| Formula | Symmetry | Case | Functional | Remark | Top optical phonon [cm-1] |
|---|---|---|---|---|---|
| orthorhombic Mo$_6$TaTi | Amm2 | - | DFT-HSE06 | without LO-TO splitting | 302 |
| CsKSbH | P3m1 | - | DFT-r2SCAN | without LO-TO splitting | 1702 |
| orthorhombic CuRhRuNb | Pmmm | - | MACE-MPA-0 (machine-learned potential) | without LO-TO splitting | 229 |
| monoclinic ordered Hg$_{0.25}$Zn$_{0.75}$Se$_{0.5}$Te$_{0.5}$ | Pm | - | DFT-HSE06 | without LO-TO splitting | 208 |
| AgAu4Sn | F-43m | - | DFT-PBEsol | without LO-TO splitting | 227 |
| rhombohedral ordered In$_{0.6}$Ga$_{0.4}$P$_{0.4}$Sb$_{0.6}$ | R3m | - | DFT-r2SCAN | without LO-TO splitting | 319 |
| Hf2N2Se | P-3m1 | - | DFT-PBEsol | without LO-TO splitting | 600 |
| rhombohedral Ga$_2$BaAs$_2$ | R$\bar{3}$m | - | PET-OMat-S (machine-learned potential) | without LO-TO splitting | 253 |
| monoclinic SrGeNb$_2$O$_8$ | C2/m | (001) plane strained biaxially by -3% | N12 | without LO-TO splitting | 923 |
| tetragonal Pb$_3$PtSr | I4mm | pressurized to 5 GPa | DFT-PBEsol | without LO-TO splitting | 173 |
| tetragonal BiZn$_4$CsAs$_2$ | P4/mmm | [001] axis strained by +2%, remaining dimensions unchanged | DFT-HSE06 | without LO-TO splitting | 216 |
| hexagonal SnAuBa | P6$_3$/mmc | (11$\bar{2}$0) plane strained biaxially by +0.75% | DFT-PBEsol | without LO-TO splitting | 155 |
| triclinic CuO$_2$F$_6$ | P$\bar{1}$ | pressurized to 1 GPa | r2SCAN+D3(BJ) | without LO-TO splitting | 1840 |
| trigonal Al$_2$Ga$_2$N$_3$P | P3m1 | - | DFT-PBEsol | without LO-TO splitting | 714 |
| LaPtSn | P-6m2 | - | DFT-HSE06 | without LO-TO splitting | 176 |
| rhombohedral TlRbO | R3m | - | r2SCAN+D3(BJ)-ATM | without LO-TO splitting | 351 |